Computed values

Q: What does r²SCAN+rVV10 give for trigonal HfPS2 in P-3m1, trigonal (remark: the crystal is unstable)?
A: The ΔE_rxn for S(s) loss is 0.79 eV per S atom.

Q: What does hybrid DFT (HSE06) give for Ca7Bi2S10 in R-3m?
A: The computed minimum vertical gap between the valence and conduction bands is 2.09 eV.

Q: What does DFT (r2SCAN) give for tetragonal RbKCu2F6 in P4/mcc, tetragonal?
A: The computed energy gap is 1.41 eV.

Task: estimate the hybrid DFT (HSE06) result for tetragonal CsLiSi2 in I-42d, tetragonal.
Answer: computed energy gap 2.35 eV